Compound	Symmetry	System	Functional	Remark	Theoretical bandgap energy [eV]
triclinic C15H10O2	P-1	external pressure of 2 GPa	r²SCAN+D3(BJ)-ATM	-	1.73
TiSnTeS3	-	sheet, on the lattice of ZrSnTeS3	HISS	-	0.00
triclinic C28H14Cl2N4	P-1	biaxially strained by +0.75% in the (001) plane	rVV10	doubtful: the gap is so narrow that the bands may be crossed or inverted	0.08
monoclinic La3Au2Sn4 intermetallic	C2/m	-	HSEsol+SOC	-	0.00